Calculated properties

## NiPtSi in No. 216, at 10 GPa
rSCAN results
average DOS within approximately ±0.2 eV of the Fermi level: 0.535 states/eV per atom
mean magnitude of the group velocity on the Fermi surface: 7.511 10⁵ m/s

## Cu2NiSn in Amm2
DFT (PBE) results
average DOS within approximately ±0.2 eV of the Fermi level: 0.443 states/eV per atom

## Fe2PtNi in Pmmm
vdW-DF-cx results
average DOS within approximately ±0.2 eV of the Fermi level: 0.628 states/eV per atom
mean magnitude of the group velocity on the Fermi surface: 4.048 10⁵ m/s
spin polarisation near the Fermi level: -45.72 %
maximum local spin moment: 2.745 μB

## AsTe in Fm-3m
DFT (PBEsol) results
remark: doubtful
average DOS within approximately ±0.2 eV of the Fermi level: 0.535 states/eV per atom
mean magnitude of the group velocity on the Fermi surface: 14.83 10⁵ m/s

## KB2C6 in Amm2, +1% uniaxial strain along [010]
DFT (PBE) results
average DOS within approximately ±0.2 eV of the Fermi level: 0.227 states/eV per atom
applied uniaxial stress (σ > 0 for tension): 3.252 GPa

## ordered ZnS₀.₅Se₀.₅ in No. 166
WC results
average DOS within approximately ±0.2 eV of the Fermi level: 0.228 states/eV per atom
mean magnitude of the group velocity on the Fermi surface: 4.060 10⁵ m/s

## BaCuO₃Sr in No. 44
DFT (PBE) results
average DOS within approximately ±0.2 eV of the Fermi level: 0.118 states/eV per atom

## C₅Nb₄W in No. 166
DFT (PBEsol) results
average DOS within approximately ±0.2 eV of the Fermi level: 0.433 states/eV per atom

## InSe in No. 194
DFT (LDA) results
average DOS within approximately ±0.2 eV of the Fermi level: 0.320 states/eV per atom
mean magnitude of the group velocity on the Fermi surface: 7.855 10⁵ m/s

## cubic BaPbO3 in Pm-3m
DFT (PBEsol) results
remark: doubtful
average DOS within approximately ±0.2 eV of the Fermi level: 0.144 states/eV per atom

## rhombohedral Sb in No. 166, at 4 GPa
r²SCAN+SOC results
remark: doubtful
average DOS within approximately ±0.2 eV of the Fermi level: 0.141 states/eV per atom

## hexagonal FeTe in No. 194
DFT (PBEsol) results
average DOS within approximately ±0.2 eV of the Fermi level: 0.846 states/eV per atom
mean magnitude of the group velocity on the Fermi surface: 3.404 10⁵ m/s
spin polarisation near the Fermi level: -6.94 %
maximum local spin moment: 1.473 μB
experimental value: FeTe (P4/nmm): ordered moment 2 μB (for Fe, approximate, slightly off-stoichiometric)

## AlGaNSb in No. 8
PBE+D3(BJ) results
average DOS within approximately ±0.2 eV of the Fermi level: 0.192 states/eV per atom

## ordered Ta₀.₅Nb₀.₅B in No. 38, [001], [100] shear strain component = +1.5%
AM05 results
average DOS within approximately ±0.2 eV of the Fermi level: 0.220 states/eV per atom
mean magnitude of the group velocity on the Fermi surface: 6.146 10⁵ m/s

## Cu₃In in No. 164, at 4 GPa
PW91 results
remark: doubtful
average DOS within approximately ±0.2 eV of the Fermi level: 0.297 states/eV per atom

## fluorite-type CoSi₂
vdW-DF2 results
average DOS within approximately ±0.2 eV of the Fermi level: 0.401 states/eV per atom
mean magnitude of the group velocity on the Fermi surface: 6.755 10⁵ m/s